DFT results

| Formula | Method | Remark | Result |
|---|---|---|---|
| tin aluminum indium gallium oxide glass (Sn0.29Al0.25In0.24Ga0.22O1.645) | r²SCAN+rVV10 | a learned potential made the glass; this method failed its lab check; its conductivities tend to be low | AF thermal conductivity at 100 K 0.426 W m⁻¹ K⁻¹; AF thermal conductivity at 150 K 0.586 W m⁻¹ K⁻¹; AF thermal conductivity at 200 K 0.701 W m⁻¹ K⁻¹; AF thermal conductivity at 250 K 0.783 W m⁻¹ K⁻¹; AF thermal conductivity at 400 K 0.914 W m⁻¹ K⁻¹; AF thermal conductivity at 500 K 0.954 W m⁻¹ K⁻¹ |
| Te-Ge-As glass (27 at.% Ge and 20 at.% As, balance Te) | r²SCAN+rVV10 | a learned potential made the glass; this method failed its lab check; its conductivities tend to be low | AF thermal conductivity at 100 K 0.129 W m⁻¹ K⁻¹; AF thermal conductivity at 150 K 0.134 W m⁻¹ K⁻¹; AF thermal conductivity at 200 K 0.136 W m⁻¹ K⁻¹; AF thermal conductivity at 250 K 0.137 W m⁻¹ K⁻¹; AF thermal conductivity at 400 K 0.138 W m⁻¹ K⁻¹; AF thermal conductivity at 500 K 0.139 W m⁻¹ K⁻¹ |
| aluminum lanthanum hafnium oxide glass (Al0.75La0.18Hf0.07O1.535) | r²SCAN+rVV10 | a learned potential made the glass; this method failed its lab check; its conductivities tend to be low | AF thermal conductivity at 600 K 1.25 W m⁻¹ K⁻¹ |
| zinc aluminum gallium oxide glass (Zn0.4Al0.31Ga0.29O1.3) | r²SCAN+rVV10 | a learned potential made the glass; this method failed its lab check; its conductivities tend to be low | AF thermal conductivity at 100 K 0.434 W m⁻¹ K⁻¹; AF thermal conductivity at 150 K 0.584 W m⁻¹ K⁻¹; AF thermal conductivity at 200 K 0.687 W m⁻¹ K⁻¹; AF thermal conductivity at 250 K 0.760 W m⁻¹ K⁻¹; AF thermal conductivity at 400 K 0.878 W m⁻¹ K⁻¹; AF thermal conductivity at 500 K 0.915 W m⁻¹ K⁻¹ |